Simulation summary

SiIN(C(CH$_3$)(NCH(CH$_3$)$_2$))(CH(CH$_3$)$_2$) on Si-terminated CoSi$_2$(111) by rev-vdW-DF2 => shortest N-Si distance (adsorbate N, surface Si) 1.95 Å, shortest Si-Co distance (adsorbate Si, surface Co) 2.19 Å, minimum Si-Si bond length between adsorbate and surface 2.31 Å, maximum C–C bond distance in the adsorbate 1.53 Å, length of the longest C-N bond within the adsorbed species 1.50 Å, N-Si bond length of the adsorbed species 1.82 Å
hexagonal TaSi$_2$ [P6$_2$22], Cu at the Si position by PBEsol + defect scattering theory (remark: not checked against measurements) => orientationally averaged specific residual resistivity (dilute limit) 29.3 μΩ cm per at.%
low-cristobalite SiO$_2$(101) carrying 4.9 single (Q³) SiOH groups per 100 Å², reaction O-H* + NbF5 → O-NbF4* + HF (first ligand exchange), periodic cell with a 1.63 nm² cross section by transition-state theory on r2SCAN+rVV10 (remark: this method missed its lab check on barriers; the products lie above the transition state) => decadic logarithm of the rate of passage over the barrier (s⁻¹ per empty site) starting from gas at 1 Torr and 400 °C 4.1, lg(k/s⁻¹) for passage over the barrier from the adsorbed state at 100 °C 3.5, lg(k/s⁻¹) for passage over the barrier from the adsorbed state at 200 °C 5.3, lg(k/s⁻¹) for passage over the barrier from the adsorbed state at 300 °C 6.4, lg(k/s⁻¹) for passage over the barrier from the adsorbed state at 400 °C 7.2
low-density amorphous InGaZnO$_4$ (4.75 g/cm³), O atom (bonded to 1 In and 2 Ga; 2.91 Å from the defect) at an O vacancy holding one H (charge +1; as H on metal; the missing O was bonded to 3 In; nearest metals In at 2.0 Å, In at 2.2 Å, In at 2.3 Å, Ga at 3.2 Å and Zn at 3.6 Å) by HSE06 on r2SCAN geometries (remark: such values missed their lab check; a learned potential made the glass) => ¹⁷O QCC (C_Q) 6.28 MHz
TaCl$_5$ on hydroxylated bixbyite Y$_2$O$_3$(111) with 3.1 bridging OH per nm², coverage 0.52 per nm², reacted: split into TaCl4 (on O and Y) and Cl (on Y), 1 Ta-Cl bond opened by ωB97M-V//r2SCAN+rVV10 (remark: not checked against measurements; other products may be lower) => ΔE$_{ads}$, reactive, from the gas phase (exothermic < 0) -4.84 eV
N + Mo system (two neutral atoms in free space), lowest state found, E$_{int}$/V$_{nn}$, with V$_{nn}$ the nuclear repulsion energy by scalar-relativistic r2SCAN (remark: not checked against measurements) => ratio of the interatomic potential to the unscreened nuclear Coulomb repulsion at 1 Å 0.00750, ratio of the interatomic potential to the unscreened nuclear Coulomb repulsion at 1.1 Å 0.00396, ratio of the interatomic potential to the unscreened nuclear Coulomb repulsion at 1.2 Å 0.00160, ratio of the interatomic potential to the unscreened nuclear Coulomb repulsion at 1.3 Å 1.88e-05, ratio of the interatomic potential to the unscreened nuclear Coulomb repulsion at 1.4 Å -0.00100, ratio of the interatomic potential to the unscreened nuclear Coulomb repulsion at 1.5 Å -0.00161
hexagonal GeO$_2$, Ge vacancy, charge -1, spin 1/2, about C1 symmetry, nucleus: Ge with 4 O at 1.73 to 1.74 Å, 4.42 Å from the atom with the most spin by HSE06 (remark: this charge is never the stable one) => spin density integrated over the atom's Voronoi cell -0.001 electrons
Al-doped 3C-SiC (F-43m, 7.6×10²⁰ cm⁻³, 1.56% of C sites substituted), periodically repeated neutral dopants, lattice constants fixed at the undoped r2SCAN values, no SOC by TASK on r2SCAN geometries (remark: not checked against measurements) => theoretical mean energy of the lowest majority-spin impurity band in the gap (above the valence band edge) 0.91 eV, theoretical bottom of the lowest majority-spin impurity band in the gap (above the valence band edge) 0.74 eV, theoretical top of the lowest majority-spin impurity band in the gap (above the valence band edge) 1.37 eV, occupancy of the lowest majority-spin impurity band in the band gap 100 %, share on Al of the lowest majority-spin impurity band in the gap 20 %, share on Al's neighbors of the lowest majority-spin impurity band in the gap 31 %
gaseous TeCl(OiPr), name: chloro(isopropoxo)tellurium by ωB97M-V//ωB97X-D3(BJ) => tellurium 5p content of the orbital containing the added electron in the relaxed negative ion 86 %, chlorine 3p content of the orbital containing the added electron in the relaxed negative ion 9 %, RMS orbital radius of the additional electron in the relaxed negative ion 1.8 Å
gas-phase electron-impact dissociative ionization Sn(SH)$_2$ + e⁻ → SH⁺ + Sn(SH) + 2e⁻ by B2GP-PLYP-D3(BJ)//ωB97X-D3(BJ) (remark: not checked against measurements) => thermodynamic threshold (T = 0 K) 13.40 eV
thermal ALD of RuAl on Al-terminated RuAl(100) from RuCl4, then AlH(CH3)2, doses: 10 Pa for 2 s then 100 Pa for 10 s, with 5 s purges by a mean-field microkinetic model on optB88-vdW//rev-vdW-DF2 (worse than guessing on published processes) (remark: this model missed its lab check; growth from the precursor alone may be false; self-limited growth, off the film's composition, with solid C favoured) => net GPC (Al, 200 °C) 0.71 atoms/nm², net GPC (Ru, 200 °C) 4.3 atoms/nm²
the gas-phase dissociation ZrCl4(C2H4)⁻ → ZrCl4⁻ + C2H4 by ωB97M-V//ωB97X-D3(BJ) (remark: not checked against measurements) => dissociation energy D_0 0.59 eV
H loss from SiH$_2$Cl$_2$* to give SiHCl$_2$* and H* on the Si-terminated (210) facet of TiSi (axis convention b < c < a) by rev-vdW-DF2 (remark: not checked against measurements) => reaction energy for separately adsorbed reactants and products -0.18 eV
the gas-phase reaction InH2(NiPr2) → InH3 + iPrN=CMe2 by PBE0-D3(BJ) (remark: not checked against measurements) => one-step enthalpy of the transition state relative to the reactants at 298 K 115.9 kJ mol⁻¹, one-step activation entropy at 298 K and 1 bar -7 J/(mol K)
CF(ads) on clean Ir(111), adsorbed as the whole molecule, 0.98 per square nanometre by r2SCAN+rVV10 => shortest adsorbate–surface C–Ir distance 2.00 Å, largest Δr(C–F) upon adsorption 0.045 Å
isolated Cu adatom on a monolayer of Co grown pseudomorphically on Cu(100) by transition-state theory on r2SCAN+rVV10 with PBEsol's prefactor (remark: not checked against measurements; the program warned about an electronic state; the added element's arrangement is assumed; the prefactor is assumed, and may be tenfold off) => k$_{ex}$ per path, adatom ↔ surface atom (T = 25 °C) 0.016 s⁻¹, k$_{ex}$ per path, adatom ↔ surface atom (T = 100 °C) 12 s⁻¹, k$_{ex}$ per path, adatom ↔ surface atom (T = 250 °C) 23000 s⁻¹, k$_{ex}$ per path, adatom ↔ surface atom (T = 400 °C) 1.5e+06 s⁻¹